According to r2SCAN meta-GGA, TaNb5C3 (R3) has an electronic DOS in a window of about ±0.4 eV centered on the Fermi energy of 0.371 states/eV per atom.
According to r2SCAN+rVV10, Fe3Ga (Pm-3n) has an electronic DOS in a window of about ±0.4 eV centered on the Fermi energy of 0.563 states/eV per atom, a spin polarization near the Fermi level of -31.78 % and a largest local magnetic moment (spin contribution) of 2.719 μB. When Fe3Ga (Fm-3m) is measured, the ordered moment is 1.5 μB (for Fe, 298 K, site A).
At the r2SCAN+SOC level, Ti3In (Pm-3m) shows an electronic DOS in a window of about ±0.4 eV centered on the Fermi energy of 1.231 states/eV per atom.
According to r2SCAN meta-GGA, Sn2SiGe2 (P1) (remark: doubtful: the average over energy may be far from the value at the Fermi level itself, and can even change the other way) has an electronic DOS in a window of about ±0.4 eV centered on the Fermi energy of 0.062 states/eV per atom.
At the BEEF-vdW level, a thallium-for-indium substitution (Tl_In) (2-fold site) in In2SnBi2 (C2/m) (site fraction 1/12) (remark: doubtful) shows an electronic DOS in a window of about ±0.4 eV centered on the Fermi energy of 0.461 states/eV per atom.
According to r2SCAN+SOC, a niobium-for-tantalum substitution (Nb_Ta) (15-fold site) in Ta4Cr3 (Cmmm) (site fraction 1/16) has an electronic DOS in a window of about ±0.4 eV centered on the Fermi energy of 0.781 states/eV per atom.
At the DFT (PBEsol) level, an indium-for-palladium substitution (In_Pd) (site 4 of 5) in ScZr3Pd12 (P4/mmm) (site fraction 1/24) shows an electronic DOS in a window of about ±0.4 eV centered on the Fermi energy of 0.442 states/eV per atom.
At the DFT (PBEsol) level, Sr2MgAu4Ge3 (P-4m2) shows an electronic DOS in a window of about ±0.4 eV centered on the Fermi energy of 0.407 states/eV per atom.
At the vdW-DF3-opt1 level, NiCu8 (I4/mmm) shows an electronic DOS in a window of about ±0.4 eV centered on the Fermi energy of 0.361 states/eV per atom.
At the HLE17 level, a neutral Zn vacancy in ZnAl (P4/nmm) (32-atom cell) (remark: doubtful) shows an electronic DOS in a window of about ±0.4 eV centered on the Fermi energy of 0.375 states/eV per atom.
At the BLYP level, LaZn2In (Pmma) shows an electronic DOS in a window of about ±0.4 eV centered on the Fermi energy of 0.514 states/eV per atom.
At the r2SCAN meta-GGA level, a neutral sulfur vacancy defect (Vac_S) in Sr2Sc2Bi2S (I4/mmm) (35-atom supercell) shows an electronic DOS in a window of about ±0.4 eV centered on the Fermi energy of 0.911 states/eV per atom.